Computed values

(0001)-oriented ordered Ba₀.₅Sr₀.₅CuAs surface (space group P3̄m1) by r2SCAN meta-GGA => work function 1.73 eV
(210)-oriented MgCu2-type GdCo₂ surface by r2SCAN meta-GGA => work function 3.21 eV
(061)-oriented YPdSi₂ surface (space group Cmcm) by r2SCAN+rVV10 => work function 4.23 eV
Mg2ScS3 (space group P-3m1), (10-12) surface by r2SCAN+rVV10 => work function 2.55 eV
La2RuOs3 (space group R-3m), (10-11) surface by r2SCAN+rVV10 => work function 2.65 eV
(101̄7)-oriented Ti surface (space group R3̄m) by r2SCAN+D4 => work function 3.98 eV [experiment: Ti (P63/mmc): work function 4.3 eV (typical literature value)]
(112̄0)-oriented W₆Mo surface (space group R3̄m) by r2SCAN+D4 => work function 4.79 eV
(010)-oriented Mo₂Pt surface (space group Cmcm) by r2SCAN meta-GGA => work function 4.39 eV